Computed values

trigonal W2ReTe4Se2 [No. 156] by SevenNet-0 (machine-learned potential) (remark: doubtful: it includes the strain energy of another functional's geometry) -> ΔE_f -0.14 eV atom⁻¹